Simulation summary

With rev-vdW-DF2//r2SCAN+rVV10, we obtain for the etch step (*O)2SiF2 + H2(g) → (*O)SiHF2 + *OH (H2 breaking the Si-O back bond; once the site has reacted with 1 HF) on α-cristobalite SiO2(101) with 4.9 single silanols per nm² (1.63 nm² cell) (remark: not checked against measurements) an adsorption energy before reaction (negative if bound) of -0.10 eV and a reaction energy (from the separated reactants to the product) of 0.89 eV.

With HSE06-D3(BJ)//r2SCAN+rVV10 with a CCSD(T) cluster correction, we obtain for the reaction GeCl2(g) + H* → GeHCl2* (insertion in a surface bond) at a surface Ge atom next to Ge on hydrogen-covered Si(001) with a (2×1) reconstruction (2.36 nm² cell) (remark: not checked against measurements) an adsorption energy before reaction (negative if bound) of -0.60 eV and a reaction energy (from the separated reactants to the product) of -1.20 eV.

With RPBE//r2SCAN+rVV10, we obtain for the reaction Si-H* + HfCp(NMe2)3 → Si-NMe2* + HfH(C5H5)(NMe2)2 (ligand's swap with surface hydrogen) on H-saturated Si(100)-(2×1) dimer surface, one H per dimer atom (1.18 nm² cell) (remark: not checked against measurements) an adsorption energy before reaction (negative if bound) of 0.53 eV, a reaction energy (from the separated reactants to the separated products) of 0.57 eV, a reaction energy (from the separated reactants to the adsorbed products, before desorption) of 1.23 eV and a desorption energy of the gaseous product of -0.66 eV.

With RPBE//r2SCAN+rVV10, we obtain for the reaction N-H* + InMe3 → N-InMe2* + CH4 (first ligand exchange) on β-phase Si$_3$N$_4$(0001) with surface group densities of 6.0 nm⁻² (NH$_2$) and 6.0 nm⁻² (NH) (1.50 nm² cell) (remark: not checked against measurements) an adsorption energy before reaction (negative if bound) of -0.10 eV, a reaction energy (from the separated reactants to the separated products) of -0.36 eV, a reaction energy (from the separated reactants to the separated products, at the best site found) of -0.05 eV, a reaction energy (from the separated reactants to the adsorbed products, before desorption) of -0.20 eV and a desorption energy of the gaseous product of -0.16 eV.